When Pb2InGaTe5 in Cm is calculated with r2SCAN+rVV10, the crystallographic density Dx is 6.28 g/cm3 and the cohesion energy is 3.04 eV/atom.
We ran r²SCAN on BaSrCrRuO6 in P3m1 and found that its formation energy from the elements is -2.42 eV/atom.
When GeBPO5 in No. 33 is calculated with r2SCAN+rVV10, the formation energy from the elements is -2.18 eV/atom.
We ran r2SCAN+rVV10 on YCrNbO7 in R-3 and found that its formation energy from the elements is -2.73 eV/atom.
When the (010) surface of Mn7Cu2Ga3 in Immm is calculated with r²SCAN, the work function is 4.29 eV.
We ran r²SCAN on MnTaB2 in No. 62 and found that its site magnetic moment (max.) is 1.55 Bohr magnetons, its spontaneous magnetization is 0.00 T, its magnitude of the spin polarisation P at the Fermi energy is 0.00 % and its E(lowest non-FM order) − E(FM) is -47 meV per magnetic atom.
We ran r2SCAN+U on Fe5Na3O12 in No. 142 and found that its bulk modulus K is 90 GPa.
We ran r²SCAN on Sc2VFe3 in P63/mmc and found that its modulus of rigidity is 56 GPa and its Young's modulus is 141 GPa.